Calculated properties

crystal	space group	case	method	remark	result
rhombohedral Pt₃Ti₄	R3̄	Hf on the Ti site (Hf(Ti)) (site 2 of 3), on 1 of 16 sublattice sites	HSE03	-	density of states within about 0.4 eV of the Fermi level 0.775 states/eV per atom
InGa5Te3Se3	-	neutral Se vacancy (site 1 of 3) in a sheet, 36-atom cell	DFT (PBEsol)	doubtful	electron affinity 3.66 eV